We ran harmonic transition-state theory on r²SCAN+rVV10//rev-vdW-DF2 on the reaction Pt(CH3)3(Cp)* → Pt(CH2)(CH3)2(Cp)* + H* on Si-terminated PtSi(011) (axes b < a < c) (remark: the same calculation in rev-vdW-DF2 missed its lab check on barriers) and found that its log10 of the forward rate constant in s⁻¹ (200 °C) is 0.9, its log10 of the forward rate constant in s⁻¹ (300 °C) is 2.8, its log10 of the forward rate constant in s⁻¹ (400 °C) is 4.2, its log10 of the backward rate constant in s⁻¹ (300 °C, per site at unit coverages) is -19.6 and its log10 of the reaction probability per collision from the gas (300 °C) is -6.2.
We ran harmonic transition-state theory on optB88-vdW//rev-vdW-DF2 on the surface reaction MoO₂(NH)Cl(ads) → MoO₂NCl(ads) + H(ads) on the Mo/N-terminated (001) plane of β-Mo₂N (remark: the same calculation in rev-vdW-DF2 missed its lab check on barriers; the program warned about an electronic state) and found that its log10 of the forward rate constant in s⁻¹ (200 °C) is -0.1, its log10 of the forward rate constant in s⁻¹ (300 °C) is 2.2 and its log10 of the forward rate constant in s⁻¹ (400 °C) is 3.9.
When the Ru(C₂H₅) + O → Ru(CH₃CH) + OH reaction with all species adsorbed on Ru(0001) is calculated with harmonic transition-state theory on RPBE//rev-vdW-DF2, the log10 of the forward rate constant in s⁻¹ (200 °C, per site at unit coverages) is -3.8, the log10 of the forward rate constant in s⁻¹ (300 °C, per site at unit coverages) is -0.9, the log10 of the forward rate constant in s⁻¹ (400 °C, per site at unit coverages) is 1.1 and the log10 of the backward rate constant in s⁻¹ (300 °C, per site at unit coverages) is 6.2.
We ran harmonic transition-state theory on r²SCAN+rVV10//rev-vdW-DF2 on the Mo(OH)Cl₄ + H → MoCl₄ + H₂O reaction with all species adsorbed on Mo(321) (remark: the same calculation in rev-vdW-DF2 missed its lab check on barriers; only an estimate, as no saddle converged) and found that its log10 of the forward rate constant in s⁻¹ (200 °C, per site at unit coverages) is 3.6, its log10 of the forward rate constant in s⁻¹ (300 °C, per site at unit coverages) is 5.7 and its log10 of the forward rate constant in s⁻¹ (400 °C, per site at unit coverages) is 7.2.
When the bond-breaking step that turns adsorbed CH₃C(CH₂)CH₂ into adsorbed CH₃C(CH)CH₂ plus hydrogen adatom on Al/Rh-terminated RhAl(110) is calculated with harmonic transition-state theory on optB88-vdW//rev-vdW-DF2 (remark: the same calculation in rev-vdW-DF2 missed its lab check on barriers), the log10 of the forward rate constant in s⁻¹ (200 °C) is 4.5, the log10 of the forward rate constant in s⁻¹ (300 °C) is 6.0, the log10 of the forward rate constant in s⁻¹ (400 °C) is 7.1 and the log10 of the backward rate constant in s⁻¹ (300 °C, per site at unit coverages) is 8.3.
When the reaction RuH(PF3)* → Ru(PF3)* + H* on Al-terminated RuAl(100) is calculated with harmonic transition-state theory on RPBE//rev-vdW-DF2, the log10 of the forward rate constant in s⁻¹ (200 °C) is 4.8, the log10 of the forward rate constant in s⁻¹ (300 °C) is 6.2, the log10 of the forward rate constant in s⁻¹ (400 °C) is 7.1 and the log10 of the backward rate constant in s⁻¹ (300 °C, per site at unit coverages) is 9.2.
When the reaction Ti(CH3CH(CH3)OH)(CH3CH(CH3)O)N* → Ti(CH3CH(CH3)O)N* + CH3CH(CH3)OH* on N/Ti-terminated TiN(100) is calculated with harmonic transition-state theory on RPBE//rev-vdW-DF2, the log10 of the forward rate constant in s⁻¹ (200 °C) is 4.0, the log10 of the forward rate constant in s⁻¹ (300 °C) is 5.5 and the log10 of the forward rate constant in s⁻¹ (400 °C) is 6.5.
We ran harmonic transition-state theory on rev-vdW-DF2 on the bond-breaking step that turns adsorbed NCHCHN into adsorbed CHCHN plus nitrogen adatom on Al/Ni-terminated NiAl(110) (remark: this method missed its lab check on barriers) and found that its log10 of the forward rate constant in s⁻¹ (200 °C) is -5.6, its log10 of the forward rate constant in s⁻¹ (300 °C) is -2.4, its log10 of the forward rate constant in s⁻¹ (400 °C) is -0.1 and its log10 of the backward rate constant in s⁻¹ (300 °C, per site at unit coverages) is 1.5.
We ran harmonic transition-state theory on r²SCAN+rVV10//rev-vdW-DF2 on the reaction CH2CHCHCO* → CHCHCHCO* + H* on Rh(111) (remark: the same calculation in rev-vdW-DF2 missed its lab check on barriers; the slab's lower magnetic state isn't used) and found that its log10 of the forward rate constant in s⁻¹ (200 °C) is 8.6, its log10 of the forward rate constant in s⁻¹ (300 °C) is 9.4, its log10 of the forward rate constant in s⁻¹ (400 °C) is 9.9, its log10 of the backward rate constant in s⁻¹ (300 °C, per site at unit coverages) is 7.6 and its log10 of the reaction probability per collision from the gas (300 °C) is 0.0.
We ran harmonic transition-state theory on rev-vdW-DF2 on *Ta(CH₃)₃Cl → *Ta(CH₃)₂Cl + *CH₃ on the Al-terminated (110) facet of Al₃Ta (remark: this method missed its lab check on barriers) and found that its log10 of the forward rate constant in s⁻¹ (200 °C) is 7.2, its log10 of the forward rate constant in s⁻¹ (300 °C) is 8.3, its log10 of the forward rate constant in s⁻¹ (400 °C) is 9.2 and its log10 of the backward rate constant in s⁻¹ (300 °C, per site at unit coverages) is 8.4.
We ran harmonic transition-state theory on rev-vdW-DF2 on the reaction Mo((CH3)3CN)* → Mo(CH3C(CH2)(CH3)N)* + H* on Si-terminated Mo3Si(110) (remark: this method missed its lab check on barriers; the barrier may be too low, as DFT didn't follow the whole path) and found that its log10 of the forward rate constant in s⁻¹ (200 °C) is 5.3, its log10 of the forward rate constant in s⁻¹ (300 °C) is 6.6, its log10 of the forward rate constant in s⁻¹ (400 °C) is 7.6 and its log10 of the backward rate constant in s⁻¹ (300 °C, per site at unit coverages) is 11.4.
We ran harmonic transition-state theory on r²SCAN+rVV10//rev-vdW-DF2 on the reaction C2H6* → C2H5* + H* on Si-terminated C49-TiSi2(021) (axes a < c < b) (remark: the same calculation in rev-vdW-DF2 missed its lab check on barriers) and found that its log10 of the forward rate constant in s⁻¹ (200 °C) is -2.8, its log10 of the forward rate constant in s⁻¹ (300 °C) is -0.3, its log10 of the forward rate constant in s⁻¹ (400 °C) is 1.4, its log10 of the backward rate constant in s⁻¹ (300 °C, per site at unit coverages) is -5.0 and its log10 of the reaction probability per collision from the gas (300 °C) is -12.4.
When the reaction CH3N(CH)CHCN(CH2)CH3* → CH3N(C)CHCN(CH2)CH3* + H* on Co(0001) is calculated with harmonic transition-state theory on optB88-vdW//rev-vdW-DF2 (remark: the same calculation in rev-vdW-DF2 missed its lab check on barriers), the log10 of the forward rate constant in s⁻¹ (200 °C) is 7.8, the log10 of the forward rate constant in s⁻¹ (300 °C) is 8.7, the log10 of the forward rate constant in s⁻¹ (400 °C) is 9.4 and the log10 of the backward rate constant in s⁻¹ (300 °C, per site at unit coverages) is 4.4.
When the reaction CH2OH* → CHOH* + H* on Cu(111) is calculated with harmonic transition-state theory on r²SCAN+rVV10//rev-vdW-DF2 (remark: the same calculation in rev-vdW-DF2 missed its lab check on barriers), the log10 of the forward rate constant in s⁻¹ (200 °C) is 4.6, the log10 of the forward rate constant in s⁻¹ (300 °C) is 6.1, the log10 of the forward rate constant in s⁻¹ (400 °C) is 7.1 and the log10 of the backward rate constant in s⁻¹ (300 °C, per site at unit coverages) is 8.9.
We ran harmonic transition-state theory on optB88-vdW//rev-vdW-DF2 on the reaction chain-C6* → CCCCC* + C* on Al/Sc-terminated Al3Sc(111) (chain-C6: a chain of bare carbon atoms) (remark: the same calculation in rev-vdW-DF2 missed its lab check on barriers; the surface itself rearranges) and found that its log10 of the forward rate constant in s⁻¹ (200 °C) is -0.6, its log10 of the forward rate constant in s⁻¹ (300 °C) is 1.7 and its log10 of the forward rate constant in s⁻¹ (400 °C) is 3.3.
When the reaction Al(C2H5)3I* → Al(C2H5)3* + I* on Al-terminated γ-TiAl(110) is calculated with harmonic transition-state theory on r²SCAN+rVV10//rev-vdW-DF2 (remark: the same calculation in rev-vdW-DF2 missed its lab check on barriers; only an estimate, as no saddle converged; the slab's lower magnetic state isn't used; further bonds break past the saddle), the log10 of the forward rate constant in s⁻¹ (200 °C) is 8.4, the log10 of the forward rate constant in s⁻¹ (300 °C) is 9.2, the log10 of the forward rate constant in s⁻¹ (400 °C) is 9.7 and the log10 of the backward rate constant in s⁻¹ (300 °C, per site at unit coverages) is 7.4.